Calculated properties

When Al (space group Fm-3m) (under a constant hydrostatic pressure of 4 GPa, in tension along [111], other stresses relaxed, stress and strain counted from the hydrostatic state) is calculated with DFT-r2SCAN (remark: past the first instability in r2SCAN), the distance between the Al-Al neighbours that the load stretches most (at 32.5% tensile strain) is 3.385 Å.